{"compound": "gaseous TeF2⁻", "system": "doublet, anion of: tellurium difluoride", "method": "ωB97X-D3(BJ)", "charge on the Te atom from Hirshfeld population analysis (HPA) [e]": -0.14, "q_Hirshfeld per F atom [e]": -0.43, "Hirshfeld spin density on Te": 0.89, "spin population (Hirshfeld) of each fluorine atom": 0.06}
{"compound": "amorphous In-Zn-O with In:Zn = 2:1", "system": "O atom (bonded to 4 In at 2.16 to 2.32 Å), quenched sample no. 1, free of defects", "method": "r2SCAN", "remark": "such values missed their lab check; a learned potential made the glass", "C_Q(¹⁷O) [MHz]": -1.96, "η (EFG)": 0.83}
{"compound": "lone platinum adatom on suspended monolayer 1H-MoS2 with one Mo and three of its coordinating S atoms missing, cut from the upper surface", "method": "RPBE on r²SCAN+rVV10 geometries", "remark": "the same calculation in r2SCAN+rVV10 missed its lab check", "E_bind at the most favourable binding site, free-atom reference, positive when bound [eV]": 5.69, "saddle-point energy for permeation relative to the free atom [eV]": -3.96, "ΔE at the most stable site, relative to an adatom on the defect-free sheet [eV]": -3.55, "relative energy of the pass-through transition state (zero: adatom on pristine sheet) [eV]": -1.82}
{"compound": "OH-terminated α-cristobalite SiO2(101), 4.9 single SiOH/nm²", "system": "reaction OH* + CF3COOH → O2CCF3* + H2O (surface group's replacement), 1.63 nm² slab cell", "method": "r²SCAN+rVV10", "remark": "not checked against measurements", "pre-reaction adsorption energy, negative when bound [eV]": -0.92, "reaction energy with both reactants and products at infinite separation [eV]": 0.09, "energy of reaction from isolated reactants to isolated products, at the best site identified [eV]": 0.01, "energy of reaction from isolated reactants to adsorbed products, before any product desorbs [eV]": -0.50, "desorption energy of the gaseous product [eV]": 0.59}
{"compound": "wet-etch step in which aqueous H2PO4⁻ breaks the Si-O bond of the SiO2 cluster model Si(OSiH3)3-OH", "system": "3 additional explicit water molecules, 1 M etchant, associative mechanism", "method": "ωB97M-V/SMD//B3LYP-D4", "remark": "this method missed its lab check; the change with temperature is unreliable", "activation free energy at 80 °C (largest rise from the reactants or any earlier minimum) [kJ mol⁻¹]": 64.0, "log10(k_Eyring/s⁻¹) per bond at 80 °C with 1 mol/L etchant": 3.4, "activation free energy at 160 °C (largest rise from the reactants or any earlier minimum) [kJ mol⁻¹]": 81.1, "log10(k_Eyring/s⁻¹) per bond at 160 °C with 1 mol/L etchant": 3.2}
{"compound": "F on Cl-saturated Ge(100)-2×1 (one Cl per dimer atom)", "system": "0.78/nm² coverage", "method": "r²SCAN+rVV10", "remark": "a bond of the surface opens", "sum of the net atomic Bader charges over the adsorbate [e]": -0.75, "VL shift upon adsorption [eV]": -0.02, "absolute Hirshfeld spin moment of the adsorbate [Bohr magnetons]": 0.00}
{"compound": "breakdown of CH3OH already adsorbed on Al/Co-terminated CoAl(110) into CH3* and OH*", "method": "RPBE//rev-vdW-DF2", "remark": "not checked against measurements", "surface reaction energy ΔE, each adsorbate in its own cell [eV]": -0.79}
{"compound": "a-In–Ga–Zn–O with cation ratio In:Ga:Zn = 1:3:2", "system": "O atom (bonded to 3 Ga and 1 Zn at 1.94 to 2.07 Å), quenched sample no. 3, free of defects", "method": "LAK on r²SCAN geometries", "remark": "such values missed their lab check; a learned potential made the glass", "C_Q(¹⁷O) [MHz]": -1.83}